First-principles data

rev-vdW-DF2//r2SCAN+rVV10 gives the reaction [C2H3O2]* + Hf(OtBu)4 → OtBu* + [C2H3O2]Hf(OtBu)3 (Hf(OtBu)4 = tetrakis(tert-butoxo)hafnium) at a full inhibitor layer of acetic acid (bound by AcOH + NH2* → C2H3O2* + NH3; 4.3 per nm²) on amorphous Si3N4 with surface densities of 4.3 NH2 and 4.3 NH per nm² (1.16 nm² periodic slab model) (remark: not checked against measurements; a higher saddle may lie on the way; crowded by its periodic images; from a constrained structure, not a true saddle; its edge-sharing tetrahedra may be unusually reactive; one patch of a glass that a learned potential made; the slab has a lower form) an activation energy E_a referenced to the adsorbed state of 2.80 eV.
HSE06-D3(BJ)//r2SCAN+rVV10 gives the ligand transfer F* + AlCl2(CH3) → Cl* + AlFCl(CH3), which hands Cl to a top Hf atom (originally bonded to 5 F and 1 O) on amorphous HfO2 with 6.7 F per nm² (1.19 nm² cell) (remark: r2SCAN+rVV10 missed its lab check on barriers; a higher saddle may lie on the way; one patch of a glass that a learned potential made; the surface is metastable, as it has a lower form) an activation energy E_a, referenced to the adsorbed state of 0.66 eV, an E_TS − E_separated reactants of -1.64 eV, a reverse barrier from the adsorbed products of 0.47 eV and a maximum energy climb along the path through desorption, from any state to a later one of 2.27 eV.
HSE06-D3(BJ)//r2SCAN+rVV10 predicts that the reaction O-H* + Mo(NtBu)2(NMe2)2 → O-Mo(NtBu)(NHtBu)(NMe2)2* (Mo(NtBu)2(NMe2)2 = bis(tert-butylimido)bis(dimethylamido)molybdenum) on Cu2O(100) with 5.6 bridging OH/nm² (model of native copper oxide) (1.43 nm² periodic slab model) (remark: r2SCAN+rVV10 missed its lab check on barriers; a higher saddle may lie on the way; an unconfirmed saddle) has an activation energy E_a referenced to the adsorbed state of 1.01 eV and an energy of the transition state with respect to the separated reactants of -0.44 eV.
HSE06-D3(BJ)//r2SCAN+rVV10 predicts that the reaction SiHCl(g) + H* → SiH2Cl* (insertion in a surface bond) at a surface Si atom on H-covered Si(001)-2×1 (2.36 nm² cell) (remark: not checked against measurements) has an E_a (relative to the adsorbed state) of 0.29 eV, an E_TS − E(separated reactants) of -0.86 eV and a reverse barrier of 1.75 eV.
r2SCAN+rVV10 predicts that the reaction O-H* + SiH3Cl → O-SiH3* + HCl on methylated amorphous SiO2 (a model of SiOCH), with 2.8 Si-CH3 and 1.4 OH per nm² (1.45 nm² cell) (remark: this method missed its lab check on barriers; one patch of a glass that a learned potential made; the slab may have a lower form) has an activation energy E_a referenced to the adsorbed state of 1.01 eV and an energy of the transition state with respect to the separated reactants of 0.58 eV.
ωB97M-V//r2SCAN+rVV10 gives the reaction O-H* + PH2(tBu) → O-PH2* + isobutane (PH2(tBu) = (tert-butyl)phosphine) on a-Al2O3 slab with 7.2 surface OH per nm² (1.11 nm² periodic slab model) (remark: r2SCAN+rVV10 missed its lab check on barriers; one patch of a glass that a learned potential made; other bonds change too; the slab has a lower form) an activation energy E_a referenced to the adsorbed state of 3.04 eV and an energy of the transition state with respect to the separated reactants of 2.09 eV.
r2SCAN+rVV10 predicts that the reaction O-H* + SiH3Me → O-SiH2Me* + H2 (SiH3Me = methylsilane) on amorphous Si2N2O substrate exposing 1.7 NH2, 3.4 OH and 3.4 NH sites per square nanometer (1.18 nm² periodic slab model) (remark: this method missed its lab check on barriers; its edge-sharing tetrahedra may be unusually reactive; one patch of a glass that a learned potential made; the slab has a lower form) has an activation energy E_a referenced to the adsorbed state of 1.37 eV and an energy of the transition state with respect to the separated reactants of 0.97 eV.
r2SCAN+rVV10 gives the etch step *AuF2 + *F → AuF3(g) (the Au is an adatom, and takes F from the terrace) on Au(111) whose terrace holds 7.7 F atoms per nm² (in-plane supercell area: 1.16 nm2) (remark: not checked against measurements; a higher saddle may lie on the way; a lower path may exist; a structure isn't fully relaxed) an activation energy barrier of 0.69 eV and a reverse barrier from the adsorbed products of 0.35 eV.
r2SCAN+rVV10 gives the reaction Cl* + SiHCl3 → H* + SiCl4 on chlorine-passivated Si0.5Ge0.5(100)-(2×1) surface with a single Cl on every dimer atom (1.22 nm² periodic slab model) (remark: this method missed its lab check on barriers; one random arrangement of the alloy) an activation energy E_a referenced to the adsorbed state of 1.75 eV and an energy of the transition state with respect to the separated reactants of 1.47 eV.
optB88-vdW//r2SCAN+rVV10 gives the reaction N-H* + HfI4 → N-HfI3* + HI on AlN(0001) with 0.75 ML NH2 + 0.25 ML NH3 on the surface Al atoms (1.00 nm² periodic slab model) (remark: r2SCAN+rVV10 missed its lab check on barriers; the polar slab has an unscreened field) an activation energy E_a referenced to the adsorbed state of 0.49 eV and an energy of the transition state with respect to the separated reactants of -1.06 eV.
r2SCAN+rVV10 gives the etch step (*Ge)GeCl3 → *GeCl + GeCl2(g) (GeCl2 leaving; once the site has reacted with 2 Cl2) on Ge(100)-(2×1):Cl with one Cl on each dimer atom (in-plane supercell area: 1.28 nm2) (remark: this method missed its lab check on barriers; includes the strain of a crowded layer) an activation energy barrier of 0.45 eV and a reverse barrier from the adsorbed products of 0.46 eV.
HSE06-D3(BJ)//r2SCAN+rVV10 gives the reaction AsH3(g) → AsH2* + H* (dissociative adsorption) at the two atoms of one dimer (bare Si and bare Si) on clean Si0.75Ge0.25(001)-2×1, strained to the lattice of Si (−1.0%) (2.36 nm² cell) (remark: r2SCAN+rVV10 missed its lab check on barriers; one random arrangement of the alloy) an E_a (relative to the adsorbed state) of 0.71 eV, an E_TS − E(separated reactants) of -0.48 eV and a reverse barrier of 2.04 eV.
rev-vdW-DF2//r2SCAN+rVV10 gives the reaction RuO4 → RuO4* (between the inhibitors) at a full inhibitor layer of benzotriazole (bound by benzotriazole → C6H4N3* + ½ H2; 5.0 per nm²), less one molecule per cell, on pristine TiN(100) (1.78 nm² periodic slab model) (remark: not checked against measurements; the adsorbed precursor is ionized, so this holds only at about one per cell; the top may be a constrained point on the way into the layer) an activation energy E_a referenced to the adsorbed state of 1.02 eV.
RPBE//r2SCAN+rVV10 gives the reaction HexSH → C6H13S* + H* (by C-H scission; HexSH = hexanethiol) on bare W(110) (1.13 nm² cell) (remark: r2SCAN+rVV10 missed its lab check on barriers) an activation energy E_a referenced to the adsorbed state of 1.01 eV and an energy of the transition state with respect to the separated reactants of 0.34 eV.
r2SCAN+rVV10 predicts that the reaction butanal → C4H7O* + H* (as an enolate) on OH-terminated a-MoO3 (4.1 OH/nm²) as a model for molybdenum native oxide (1.46 nm² periodic slab model) (remark: this method missed its lab check on barriers; one patch of a glass that a learned potential made) has an activation energy E_a referenced to the adsorbed state of 1.39 eV and an energy of the transition state with respect to the separated reactants of 0.32 eV.
optB88-vdW//r2SCAN+rVV10 predicts that the reaction toluidine → C7H8N* + H* (by N-H scission; toluidine = p-toluidine) on bare Ru(0001) (1.01 nm² cell) (remark: r2SCAN+rVV10 missed its lab check on barriers) has an activation energy E_a referenced to the adsorbed state of 0.96 eV and an energy of the transition state with respect to the separated reactants of -1.90 eV.
RPBE//r2SCAN+rVV10 gives the reaction SiHCl3(g) → SiHCl2* + Cl* (dissociative adsorption) at the two atoms of one dimer (bare Si and bare Si) on H-terminated Si(001)-(2×1) apart from the reaction site, with one subsurface As atom directly below the reaction site (2.36 nm² simulation cell) (remark: r2SCAN+rVV10 missed its lab check on barriers) an E_a (relative to the adsorbed state) of 0.51 eV, an E_TS − E(separated reactants) of 0.78 eV, a reverse barrier of 1.53 eV and a max(E_j − E_i) over all states i and later states j of the reaction path of 0.78 eV.
rev-vdW-DF2//r2SCAN+rVV10 gives the reaction RuCp2 → Ru(C5H5)* + C5H5* (dissociative adsorption) on Ir(111), with a quarter layer of O in fcc hollows (2×2) (1.02 nm² simulation cell) (remark: r2SCAN+rVV10 missed its lab check on barriers; a lower path may exist; the saddle covers only part of the step) an E_a (relative to the adsorbed state) of 0.23 eV, an E_TS − E(separated reactants) of -0.08 eV, a reverse barrier height with respect to an intermediate of 0.50 eV and a max(E_j − E_i) over all states i and later states j of the reaction path of 0.23 eV.
r2SCAN+rVV10 gives the reaction As (adatom) + Si (top layer) → As (top layer) + Si (adatom) (an adatom's exchange into the top layer) on clean Si0.75Ge0.25(001)-(2×1) strained to Si (−1.0%) (2.36 nm² simulation cell) (remark: not checked against measurements; a bare dimer is flat rather than buckled in some state; one random arrangement of the alloy) a barrier height of 1.34 eV and a reverse barrier of 1.18 eV.
RPBE//r2SCAN+rVV10 predicts that the etch step *TiF3 + *F → TiF4(g) (the Ti is an adatom, and takes F from the terrace) on Ti(0001) with 3.4 F per nm² on its terrace (1.19 nm² cell) (remark: not checked against measurements; a higher saddle may lie on the way; its electronic state is in doubt; r2SCAN+rVV10's magnetism here may be an artefact) has an activation energy barrier of 0.45 eV, a reverse barrier from the adsorbed products of 0.15 eV and a maximum energy climb along the path through desorption, from any state to a later one of 2.69 eV.
r2SCAN+rVV10 predicts that the reaction RuCp2 → Ru(C5H5)* + C5H5* (RuCp2 = bis(cyclopentadienyl)ruthenium) on clean copper (111) surface (0.88 nm² periodic slab model) (remark: this method missed its lab check on barriers; the saddle may be that of another motion) has an activation energy E_a referenced to the adsorbed state of 2.56 eV and an energy of the transition state with respect to the separated reactants of 1.75 eV.
r2SCAN+rVV10 predicts that the reaction Si-N + NH3 → Si-NH2 + H-N of one molecule with one Si-N bond in glassy Hf2Si2O5N2 (one representative bond, length 1.69 Å, reacting Si center with 2 O and 2 N neighbors, departing N with 3 Si at 120° and 151° relative to the bond) (remark: barely checked against measurements; a learned potential made the glass; other bonds change too; probably about 0.2 eV too low, to judge by coupled cluster on molecules; the search is unsure in glasses with a metal; includes the molecule's move from another atom, where it may react more easily; the attacked bond doesn't fully break) has a reaction barrier measured from the molecule's most stable state beside the bond of 3.84 eV.
HSE06-D3(BJ)//r2SCAN+rVV10 predicts that the reaction Al(CH3)3(g) + H* → Al(CH3)2* + CH4(g) (exchange with a surface group; the molecule's C atom bonds to the surface group's H atom, and the rest of the molecule stays on the surface) at a surface N atom on hydrogen-terminated GaN(000-1) surface (fractional H surface coverage 0.75, slab supercell with 1.05 nm² surface area per side) (remark: not checked against measurements) has an E_a (relative to the adsorbed state) of 1.47 eV, an E_TS − E(separated reactants) of -1.03 eV and a reverse barrier from the adsorbed products of 1.02 eV.
ωB97M-V//r2SCAN+rVV10 predicts that the reaction SiH4(g) → SiH3* + H* (dissociative adsorption; SiH3 goes to the C atom and H to the Si atom) at two bonded surface atoms (bare Si and bare C) on otherwise H-saturated 4H-SiC(11-20) (1.07 nm² simulation cell) (remark: r2SCAN+rVV10 missed its lab check on barriers) has an E_a (relative to the adsorbed state) of 0.17 eV, an E_TS − E(separated reactants) of -0.27 eV, a reverse barrier of 2.62 eV and a max(E_j − E_i) over all states i and later states j of the reaction path of 0.17 eV.